{"formula": "intermetallic Pt6CuIn", "sg": "P4/mmm, No. 123", "case": "neutral Pt_{In}, calculated in a cell of 32 atoms", "xc": "r2SCAN meta-GGA", "remark": "doubtful: the average over energy may be far from the value at the Fermi level itself, and can even change the other way", "density of states within about 0.4 eV of the Fermi level [states/eV per atom]": 0.839}
{"formula": "ordered Sn0.375Ge0.375Si0.25", "sg": "R3m, No. 160", "case": "neutral V_{Sn} (next to 1 Ge and 3 Sn), calculated in a cell of 32 atoms", "xc": "r2SCAN meta-GGA", "density of states within about 0.4 eV of the Fermi level [states/eV per atom]": 0.223}
{"formula": "ordered InAs0.4Sb0.6", "sg": "C2/m, No. 12", "xc": "DFT-LDA", "density of states within about 0.4 eV of the Fermi level [states/eV per atom]": 0.500}
{"formula": "ZrNi2", "sg": "I4/mmm", "xc": "r2SCAN meta-GGA", "density of states within about 0.4 eV of the Fermi level [states/eV per atom]": 0.814}
{"formula": "intermetallic Fe4CoNi7", "sg": "P-1, No. 2", "case": "neutral V_{Ni} (site 3 of 4), calculated in a cell of 24 atoms", "xc": "r2SCAN meta-GGA", "density of states within about 0.4 eV of the Fermi level [states/eV per atom]": 0.768, "spin polarisation near the Fermi level [%]": -63.55, "net spin moment of the cell [μB]": 36.69, "largest spin moment on one atom [μB]": 3.131}
{"formula": "Sc4Ru3Ga", "sg": "R-3m", "case": "neutral Ru vacancy (8-fold site), 32-atom cell", "xc": "GGA-PBEsol", "density of states within about 0.4 eV of the Fermi level [states/eV per atom]": 0.522}
{"formula": "YSc2AlC", "sg": "P4/mmm", "case": "Lu substituting for Y, 1 in 8", "xc": "r2SCAN meta-GGA", "remark": "doubtful: the average over energy may be far from the value at the Fermi level itself, and can even change the other way", "density of states within about 0.4 eV of the Fermi level [states/eV per atom]": 0.291}
{"formula": "intermetallic Hf6CoGa2", "sg": "P-62m, No. 189", "case": "Mo_{Hf} (13-fold site), 8.33% Mo-doped", "xc": "optB88-vdW", "density of states within about 0.4 eV of the Fermi level [states/eV per atom]": 0.885}